{"formula": "4H-silicon carbide", "sg": "P63mc, no. 186", "case": "substitutional Au on the Si site, 4H polytype, hexagonal (h) Si site, neutral, 3 unpaired electrons", "xc": "r²SCAN", "Au off-centering distance d_off [Å]": 0.01}